Task: estimate the DFT (LDA) result for Y3Fe4Ga4(001) (I-43m) (film thickness 10.9 Å).
Answer: calculated VBM–CBM gap 0.00 eV

Q: What does r2SCAN+rVV10 give for Ir_Co in TaCoAl5 (P4/mmm) (1-in-4 replacement)?
A: The substitution energy is -0.99 eV.

Task: estimate the hybrid DFT (HSE06) result for Pt_i⁰ in CaPt2B2C (I4/mmm) (30-atom supercell, elemental reference states) (remark: doubtful: it includes the strain energy of another functional's geometry).
Answer: formation energy E_f 2.87 eV

Q: What does EAM (force field) give for the (10-10) surface of PdNi2 (P-3m1) (6.7 Å film)?
A: The surface energy γ is 1.71 J/m².

Q: What does DFT (PBEsol) give for Mn_Mg (next to 5 Au, 3 In and 6 Mg) in Mg4Au3In (R-3m) (6.25% Mn doping)?
A: The electronic DOS in a window of about ±0.4 eV centered on the Fermi energy is 0.311 states/eV per atom, the spin polarisation of the electronic states near the Fermi level is -11.51 %, the net spin magnetisation per cell is 3.449 μ_B and the maximum local spin moment is 3.648 μ_B.

Task: estimate the hybrid DFT (HSE06) result for Sr6RhGa2 (P-62m).
Answer: electronic DOS in a window of about ±0.2 eV centered on the Fermi energy 0.437 states/eV per atom

Task: estimate the AM05 result for BaAu4As2(100) (C2/m) (film thickness 12.0 Å) (remark: doubtful: it includes the strain energy of another functional's geometry).
Answer: surface energy γ 0.70 J/m²

Task: estimate the DFT (PBEsol) result for SrMnSb2(100) (P4/nmm) (film thickness 6.5 Å) (remark: not the ground state).
Answer: vacuum work function 3.59 eV